Calculated properties

Ga1 In1 Ti2 in P4/mmm
functional: TPSS
density of states within about 0.2 eV of the Fermi level: 0.723 states/eV per atom
mean Fermi velocity: 3.330 10⁵ m/s

C40 TaSi2, ε_biax = +1.5% in the (0001) plane
functional: SCAN
density of states within about 0.2 eV of the Fermi level: 0.326 states/eV per atom